Computed values

Meep, on r2SCAN gives Sc2WC3 (space group C2/m, #12) an image contrast of the mask's dense lines of 96.1 % and a reticle-induced offset in best focus between two pitches of 5.8 nm. DFT (PBEsol) predicts that Ra2Pt2Ag (space group Immm, #71) has a V/N of 26.6 Å^3/atom. r2SCAN+U gives Cr3Rh2O12 (space group Pbcn) a total magnetic moment per atom of 0.00 μB per atom. r2SCAN meta-GGA predicts that ZnGaON (space group P3m1, #156) (temperature: 300, grain: 20) has a LTC in the direction of easiest heat flow at 300 K from the phonon Boltzmann equation at the r2SCAN level of 74.78 W/(m K), an isotopically pure average lattice thermal conductivity at 300 K (r2SCAN, BTE) of 75.96 W/(m K), a relative weight of four-phonon processes in the scattering of heat-conducting phonons at 300 K (r2SCAN Boltzmann transport) of 7.0 %, a Λ50 at 300 K (phonon BTE, r2SCAN) of 371.6 nm, a lattice thermal conductivity along the a axis at 300 K from the Boltzmann transport equation with r2SCAN of 74.78 W/(m K) and a κL along b at 300 K (r2SCAN, phonon BTE) of 74.78 W/(m K). r2SCAN+rVV10 predicts that the (132) facet of MgGaSbSe (space group Pmm2, #25) has an E_surf of 0.63 J/m². r2SCAN meta-GGA predicts that DyGa2 (space group P6/mmm, #191) has a 300 K resistivity of 8-nm-wide square nanowires calculated with the r²SCAN functional of 38.7 μΩ·cm. r2SCAN meta-GGA gives Ba3LaPd3Si20 (space group Pm-3n, #223) a V/N of 20.5 Å^3/atom. DFT (PBEsol) predicts that zinc-blende boron phosphide (space group F-43m, #216) (carriers: holes, per-atom: 0.1) has a Tc at a hole doping level of 0.1 per atom of 1.8 K, a Tc (anisotropic, 0.1 holes/atom) of 1.7 K, an e-ph coupling parameter with 0.1 electrons removed per atom of 0.38 and a logarithmic average phonon frequency ω_log at 0.1 holes per atom of 58.1 meV. r2SCAN meta-GGA gives Li3Nd2BiTe2O12 (space group I41/acd, #142) a G-modulus of 65 GPa and a Young's modulus E of 165 GPa. r2SCAN+rVV10 predicts that V5SbO15 (space group P4/n) has a V/N of 11.8 Å^3/atom. HSE06 hybrid DFT predicts that LaBiO4 (space group C2/c, #15) has a calculated smallest direct gap of 2.73 eV, a calculated electronic band gap Eg with SOC included of 2.72 eV, a density ρ of 7.74 g/cc and an energy above the lowest-energy combination of other phases of 36 meV per atom. r2SCAN meta-GGA predicts that the (210) facet of AgCdSCl (space group P4/mmm, #123) has an E_surf of 0.25 J/m². r2SCAN+rVV10 gives the (111) facet of CaYbSi (space group F-43m, #216) an E_surf of 0.71 J/m². DFT-LDA gives NiRu3Al4 (space group P4/mmm, #123) a density ρ of 7.78 g/cc, an energy above the lowest-energy combination of other phases of 43 meV per atom and a density of states at the Fermi energy of 0.64 per eV per atom. r2SCAN meta-GGA gives Pd4BH3 (space group Pbam, #55) a V/N of 9.7 Å^3/atom. Boltzmann equation in r2SCAN predicts that Cs5KTi2O7 (space group P21, #4) (temperature: 300) has a lattice thermal conductivity (κxx + κyy + κzz)/3 at 300 K in r2SCAN of 0.47 W/(m K), a lattice thermal conductivity along the least conductive direction at 300 K (BTE, r2SCAN) of 0.44 W/(m K), a max-to-min anisotropy ratio of the phonon thermal conductivity at 300 K from r²SCAN BTE calculations of 1.11, a r2SCAN BTE mode-averaged phonon linewidth normalized by frequency at 300 K of 7.93 % and a ratio of coherence conductivity κc to total lattice thermal conductivity κL at 300 K (BTE with the r2SCAN functional) of 54.27 %. PBEsol, from the optical spectrum gives Li2PtIn (space group F-43m, #216) (wavelength: 633, thickness: 10) a plasma frequency ωp of the free electrons of 7.10 eV. r2SCAN meta-GGA predicts that the (101) facet of TaW2B (space group Cmcm, #63) has a workfunction of 4.76 eV. r2SCAN+rVV10 gives Sc4Se3S2 (space group C2/m, #12) a plasma frequency ωp along a of 3.06 eV, a plasma energy along the b direction of 3.33 eV, a plasma energy along the c direction of 3.07 eV and a maximum plasma frequency over all directions of 3.49 eV. Boltzmann equation in r2SCAN+rVV10 gives BaCdPbP2 (space group R-3m, #166) (temperature: 300) an average lattice thermal conductivity at 300 K from the Boltzmann transport equation with r2SCAN of 3.57 W/(m K), a lattice thermal conductivity along the least conductive direction at 300 K (BTE, r2SCAN) of 1.29 W/(m K), a max-to-min anisotropy ratio of the phonon thermal conductivity at 300 K from r²SCAN BTE calculations of 3.65, a r2SCAN BTE mode-averaged phonon linewidth normalized by frequency at 300 K of 1.23 % and a ratio of coherence conductivity κc to total lattice thermal conductivity κL at 300 K (BTE with the r2SCAN functional) of 2.61 %. DFT (PBEsol) gives the (331) facet of L21 ScCu2Al a workfunction of 3.64 eV. HSE06 hybrid DFT predicts that AgHg2AlTe4 (space group I-42m, #121) has a highest zone-centre vibrational wavenumber from HSE06, excluding the LO shift of 300 1/cm, a band strength A of the most intense infrared absorption with the HSE06 hybrid functional of 505 km/mol per formula unit, a HSE06 total integrated infrared absorption intensity per unit volume of 5.57 km/mol per Å³, a HSE06 intensity of the strongest IR band as a share of the total IR intensity of 34 % and a HSE06 frequency of the most intense IR mode of 300 1/cm. a learned potential gives CsCl-type TaMo a lowest two-atom swap energy from a machine-learned potential (MLIP-relaxed cells, no DFT relaxation) of 0.49 eV and an energy above the parent crystal of the most favorable other chemical ordering, from a machine-learning interatomic potential in cells optimized by it and not by DFT (smallest cells, or any if clearly below the parent) of 13 meV per atom. r2SCAN meta-GGA gives BaGaBi (space group P3m1, #156) a formation energy per atom of -0.74 eV/atom.